DFT results

DFT-PBEsol predicts that the band of the antisymmetric C-H stretch of CH3 bonded to Si (6 modes per cell) at the reacting site after the step O-H* + SiMe3Cl → O-SiMe3* + HCl on a-SiO2 terminated by OH at an areal density of 4.1 nm⁻² (1.5 nm² surface cell) (remark: not checked against measurements; one small patch, and a learned potential made the glass; the product may have lower forms; rough, from few k-points) has an infrared intensity per cell, sum of the two in-plane polarizations of 17 km/mol.

RPBE ΔSCF on r2SCAN+rVV10 geometries predicts that an O atom (in Cl2OP; bonded to P, and to Cu of the surface) of reacted POCl3 (split into Cl2OP (on Cu) and Cl (on Cu)) on bare (111)-oriented copper surface (adsorbed at a surface density of 1.14 × 10¹⁴ per cm²) (remark: its lab check passed, but had no case like this; other products may be lower) has an O 1s binding energy (referenced to the Fermi level, calibrated to one measured line) of 530.38 eV.

PBEsol on HSE06 geometries predicts that an oxygen–hafnium divacancy (V_O–V_Hf) in polar orthorhombic hafnium dioxide (Pca2_1) (charge -1, spin 1/2, on the O site with 3 Hf at a mean 2.10 Å, about C1 symmetry, nucleus: Hf with 7 O at 2.06 to 2.25 Å, 3.79 Å from the atom with the most spin) (remark: this charge is never the stable one; the electron may be partly the host's own) has an atomic spin population (Voronoi partitioning) of 0.004 electrons.

DFT (r2SCAN) gives a Ga dangling bond (backed by three As) with added OH near the interface of Al2O3 on In0.5Ga0.5As(110) (0.8 Å into the In0.5Ga0.5As from interface 2, the lower (110) face of In0.5Ga0.5As against Al2O3) (remark: one site in one model; shallow levels aren't counted; a lower structure may be missing; the passivant also bonds to other atoms; includes a wider rearrangement of the stack) a stable charge from the valence band maximum to the conduction band minimum of In0.5Ga0.5As of 0.00 e.

CCSD(T)//PBE0-D3(BJ) gives the gas-phase reaction Zr(vinyl)(OMe)3 → ZrH(OMe)3 + C2H2 (remark: not checked against measurements) a one-step enthalpy of the transition state relative to the reactants at 298 K of 192.0 kJ/mol.

r2SCAN ΔSCF on r2SCAN+rVV10 geometries gives a surface Si atom (bonded to 3 N, and to O of the adsorbate; 0.2 Å below the adsorbate-free surface's top heavy atom) beside intact adsorbed CO on clean (0001) surface of β-Si3N4 (adsorbed at a surface density of 0.67 × 10¹⁴ per cm²) (remark: its lab check passed, but had no case like this; the surface is metastable, as it has a lower form) a binding energy Eb of the silicon 2p3/2 level with respect to the vacuum level of the surface without adsorbates (calibrated to one measured line) of 108.61 eV, a ΔEB(Si 2p3/2) relative to the substrate line of 1.80 eV, an initial-state contribution to the Si 2p3/2 core-level shift relative to the substrate peak of 1.86 eV and a relaxation contribution to the Si 2p3/2 chemical shift with respect to the substrate peak of -0.06 eV.

DFT (r2SCAN) gives the interstitial-type Frank partial dislocation in boron monophosphide (F-43m) ((111) stacking fault bounded by 1/3⟨111⟩ partials running along ⟨110⟩, minimum-energy core found, arrayed dipoles with a core-to-core spacing of 16 Å) (remark: not checked against measurements; the cell has little or no gap, so it may not be converged) a minimum B-P bond length at the B core of 1.85 Å, a maximum B–P bond length at the B core of 2.22 Å, a minimum B-B bond length at the B core of 1.63 Å and a max. B-B bond length, B core of 2.03 Å.

r2SCAN on HSE06 geometries gives the vacancy–arsenic complex (V_N–As_N) in gallium(III) nitride (charge 0, spin 1/2, about Cs symmetry, nucleus: Ga with 3 N at 1.95 to 1.97 Å and 1 Ga at 2.61 Å, 3.21 Å from the atom with the most spin) a ⁶⁹Ga quadrupolar coupling constant CQ of 20.2 MHz and an atomic spin population (Voronoi partitioning) of 0.095 electrons.

r2SCAN on HSE06 geometries gives the silicon–nitrogen complex (Si_In–N_O) in bixbyite indium sesquioxide (Ia-3) (charge +3, spin 1/2, on the In site with 6 O at a mean 2.19 Å, about C1 symmetry, nucleus: In with 6 O at 2.12 to 2.31 Å, 3.21 Å from the atom with the most spin) an e²Qq/h of ¹¹⁵In of 165 MHz and an atomic spin population (Voronoi partitioning) of 0.009 electrons.

r2SCAN+rVV10 gives a 5-layer stack of MoS2 in AbA BcB CaC BcB CbC stacking (anion positions in capital letters, lowest atomic plane first) (remark: not checked against measurements) a difference in mean electrostatic potential at the atomic sites (layer 5 minus layer 4, counted from the bottom) of -7.6 mV and an interlayer charge transfer (electrons moving from layer 4 up to layer 5) of 0.10 ×10¹² cm⁻².

DFT (r2SCAN) predicts that a Ga atom (bonded to 4 O; 3.61 Å from the defect) at interstitial H (charge -1; as H on metal; nearest metals In at 1.7 Å, Zn at 2.5 Å, Ga at 2.7 Å, Ga at 2.7 Å and Ga at 3.6 Å) in amorphous InGaZnO4 (cooled at 3 K/ps) (remark: such values missed their lab check; a learned potential made the glass; usually not the lowest form at this charge; includes a lasting rearrangement of the glass) has a ⁷¹Ga C_Q of 18.2 MHz and an electric field gradient asymmetry parameter of 0.18.

PBE0-D3(BJ)//ωB97X-D3(BJ) predicts that dissociative electron attachment to gas-phase ZrBr2 yielding Br⁻ and ZrBr (remark: not checked against measurements; a ground state's spin is unsure) has a thermochemical onset at 0 K of 1.35 eV.

B2GP-PLYP-D3(BJ)//ωB97X-D3(BJ) predicts that the gas-phase electron-impact dissociative ionization BF(OH2) + e⁻ → H2O⁺ + BF + 2e⁻ (remark: not checked against measurements; the neutral has a lower form) has a thermochemical onset at 0 K of 12.52 eV.

r2SCAN ΔSCF predicts that interstitial O next to interstitial O in diamond-cubic Ge (Fd-3m) (at the measured lattice, charge 0, atom: O with 2 Ge at 1.79 to 1.81 Å, part of the defect) (remark: such values missed their lab check; one k-point can split like atoms by about 0.3 eV) has an O 1s XPS chemical shift vs. interstitial O (q = 0) of 0.24 eV, an O 1s initial-state CLS vs. O_i (q = 0) of 0.27 eV and a core-hole screening contribution to the O 1s binding-energy shift with respect to the oxygen interstitial with charge 0 of -0.03 eV.

DFT (r2SCAN) gives moly disilicide (I4/mmm) (C11b crystal, compressed along [100], cell otherwise free to relax) an elastic strain energy per atom under a compressive strain of 0.8% of 1.1 meV atom⁻¹, an elastic strain energy per atom under a compressive strain of 2% of 6.6 meV atom⁻¹, an elastic strain energy per atom under a compressive strain of 4% of 26.9 meV atom⁻¹, an elastic strain energy per atom under a compressive strain of 6% of 62.1 meV atom⁻¹, an elastic strain energy per atom under a compressive strain of 8% of 113.0 meV atom⁻¹ and an elastic strain energy per atom under a compressive strain of 10% of 179.9 meV atom⁻¹.

DFT (r2SCAN) predicts that an O atom (neighbours Ga at 1.83 Å (which has 5 O), In at 2.08 Å (5 O), In at 2.35 Å (5 O); 3.04 Å from the defect) at an O vacancy (charge +1; the missing O was bonded to 1 In and 2 Ga; nearest metals In at 1.7 Å, Ga at 2.0 Å, Ga at 2.0 Å, Ga at 3.6 Å and Ga at 3.8 Å) in amorphous In-Ga-Zn oxide (In:Ga:Zn = 1:2:1) (remark: a learned potential made the glass; this form is never the stable one in HSE06) has a local s spin magnetization inside the PAW sphere of 0.007 electrons and a p-orbital spin population in the atom's PAW sphere of 0.040 electrons.

r2SCAN+rVV10 gives the 180° DW on (21-30) in wurtzite-type Al0.870B0.130N (IDB* inversion domain boundary, kinks every 2½ unit cells, wall step by motion of these kinks, one realization of random disorder on 216 sites) an a (single domain) of 3.041 Å and a lattice parameter c of a single domain of 4.871 Å.

transition-state theory on rev-vdW-DF2//r2SCAN+rVV10 predicts that the reaction Si-H* + AlMe2(OiPr) → Si-AlMe(OiPr)* + CH4 (ligand exchange on a hydrogen-ended surface) on Si(100)-(2×1), with one H on each dimer atom (1.18 nm² cell) (remark: not checked against measurements) has a log10 of the rate coefficient in s⁻¹ for crossing the barrier out of the adsorbed state at 100 °C of -1.4, a log10 of the rate coefficient in s⁻¹ for crossing the barrier out of the adsorbed state at 200 °C of 1.6, a log10 of the rate coefficient in s⁻¹ for crossing the barrier out of the adsorbed state at 300 °C of 3.5 and a log10 of the rate coefficient in s⁻¹ for crossing the barrier out of the adsorbed state at 400 °C of 4.9.

DFT (r2SCAN) gives orthorhombic Pca2_1 Hf0.5Zr0.5O2 with Y and Ti on 6.25% and 3.12% of the cation sites and compensating V_O on 1.56% of the O sites (zero stress, single Zr15Hf14Y2TiO63 SQS, homogeneous polarization switching via Pbcm, O ions crossing the cation planes) (remark: the same calculation in r2SCAN+rVV10 missed its lab check; real films switch at far lower fields) an Ec,int from the path's maximum slope, forward direction of 16.0 MV/cm and an ideal coercive field from the steepest point of the switching energy profile, backward of 18.0 MV/cm.

rev-vdW-DF2 gives R-stacked bilayer H-MoTe2 along the AbA BcB → AbA CaC sliding path (in-plane lattice strained +4% along both axes, site letters run upward, cations lowercase and anions uppercase) (remark: not checked against measurements) a unit-cell parameter frozen at the single-layer value for the imposed strain of 3.664 Å, a change in electrostatic potential difference across the slab (vacuum above minus vacuum below) of 153.8 mV, a reversible 2D polarisation P⊥ (half the absolute change in perpendicular dipole moment per unit area) of 0.681 pC/m, a 2D stiffness coefficient C11 of a single layer of 65.5 N/m and a 2D stiffness coefficient C12 of a single layer of 16.2 N/m.

ωB97X-D3(BJ) gives gaseous VBr⁺ (quartet, cation of: vanadium monobromide) a V–Br distance of 2.269 Å.

transition-state theory on r2SCAN+rVV10 gives the reaction Hf(NMe2)4 → C8H23HfN4* + H* (by C-H scission; Hf(NMe2)4 = tetrakis(dimethylamido)hafnium) at a full inhibitor layer of hexafluoroacetylacetone (enol) (bound by Hhfac → C5HO2F6* + ½ H2; 2.5 per nm²) on Ru (0001), bare (1.57 nm² supercell, gas pressure 10 Pa) (remark: not checked against measurements; a product has no bond to the surface, and might desorb; assumes that the H is carried off; the inhibitors move aside, over an unknown barrier; with estimated vibrations) a log10 of the net rate per site in s⁻¹ at 150 °C, ignoring competing reactions of -4.8, a log10 of the net rate per site in s⁻¹ at 250 °C, ignoring competing reactions of -5.2 and a log10 of the net rate per site in s⁻¹ at 350 °C, ignoring competing reactions of -5.4.

transition-state theory on r2SCAN+rVV10 gives (benzene)(1,3-cyclohexadiene)ruthenium adsorbed on AlN(0001), with NH2 on three in four of the top Al atoms and NH3 on the rest (1.00 nm² cell, gas at 10 Pa) (remark: not checked against measurements; the polar slab has an unscreened field) a log10 of the fractional coverage of physisorbed or chemisorbed intact molecules in equilibrium with the gas at 250 °C, not counting reactions of -8.1.

TASK gives a Si dangling bond back-bonded to three C atoms near the SiO2/4H-SiC(11-20) interface (0.8 Å deep in the 4H-SiC, measured from interface 1) (remark: one site in one model; the same calculation in HSE06 failed its lab check) a position of the +1/0 charge transition level relative to the valence-band maximum of 4H-SiC of 1.28 eV and a position of the 0/-1 charge transition level relative to the valence-band maximum of 4H-SiC of 2.74 eV.

TASK on r2SCAN geometries gives heavily niobium-doped SnO2 (P42/mnm) with 2.08% tin-site substitution (5.7×10²⁰ cm⁻³) (periodically doped with neutral impurities, r2SCAN cell parameters from before doping, excluding SOC) (remark: not checked against measurements; dopant states pin the Fermi level, so the carrier count is an estimate) a VBM shift upon doping, with host-core alignment of -0.019 eV, a fraction of spectral weight preserved at the valence band edge of 99 %, a Nb contribution to the valence band maximum of 0.0 %, a shift of the conduction band minimum on doping, referenced to the host atomic cores of 0.044 eV, a band-unfolding weight of the CBM state of 97 % and a Nb contribution to the conduction band minimum of 0.5 %.

ωB97M-V//ωB97X-D3(BJ) gives the removal of one bromine atom from an isolated ScBr2(NH2) molecule to leave ScBr(NH2) (remark: not checked against measurements) a bond strength (BDE, 0 K) of 4.59 eV.

DFT (r2SCAN) gives interstitial Cl in B4C (Cm) (remark: the spin is unsure; a lower state may be missing) a number of unpaired electrons per defect of charge +1 of 0.0, a number of unpaired electrons per defect of charge -1 of 0.0, a number of unpaired electrons per defect of charge -2 of 1 and a number of unpaired electrons per defect of charge -3 of 0.0.

r2SCAN+rVV10 predicts that the reaction Ta(NtBu)(NMe2)3 → Ta(NtBu)(NMe2)2* + NMe2* (Ta(NtBu)(NMe2)3 = (tert-butylimido)tris(dimethylamido)tantalum) at a full inhibitor layer of aniline (bound by aniline → C6H6N* + ½ H2; 2.0 per nm²), less one molecule per cell, on bare W(110) (1.48 nm² cell) (remark: an unconfirmed saddle) has a reacting Ta···N separation at the transition state of 2.39 Å and a reacting N···W separation at the transition state of 2.44 Å.

DFT (r2SCAN) predicts that a freestanding [111]-oriented nanowire, 1.07 nm in diameter, of nickel monoaluminide (Pm-3m) (38 atoms per unit cell, composition Al19Ni19) (remark: not checked against measurements) has an excess energy with respect to bulk at 0 K of 0.562 eV/atom and an energy relative to bulk, normalised to the nominal surface area (T = 0 K) of 2.06 J m-2.

r2SCAN+rVV10 gives wz-Al0.75Sc0.25N with O impurities on 12.5% of anion lattice sites, compensated by vacancies on 4.17% of cation lattice sites (unstressed, one Al34Sc12N42O6 SQS, uniform polarity inversion across the flat-layer hexagonal state) a Ps along c (ΔP/2) of 106.5 μC/cm², a mean anion travel with respect to the cation sublattice of 1.037 Å and a path-averaged dynamical charge of the anion of -2.88 e.

LAK + Boltzmann transport with a constant mean free path gives Ni3Sn-type CdMg3 (r2SCAN-relaxed structure) (remark: the same calculation in r2SCAN missed its lab check) an apparent charge-carrier density from the modulus of the mean Hall constant at 295 K of 3.83 ×10²² cm⁻³ and a carrier Hall mobility normalised to a mean free path of 1 nm at 295 K of 1.13 cm2/V·s.

RPBE on rescaled r2SCAN geometries gives a free-standing (100) nanofilm (thickness 0.33 nm) of titanium monosilicide (Pnma) (4 atomic layers thick, terminated on each side by Ti 0.86 Å above the next Si plane before relaxation, current in the [010] direction at 300 K) (remark: not checked against measurements; very sensitive to the Fermi level) a Sharvin conductance per unit width with EF shifted by -0.2 eV of 2.92 G₀/nm, a Sharvin conductance per unit width with EF shifted by -0.1 eV of 2.13 G₀/nm, a Sharvin conductance per unit width with EF shifted by +0.1 eV of 1.21 G₀/nm and a Sharvin conductance per unit width with EF shifted by +0.2 eV of 2.33 G₀/nm.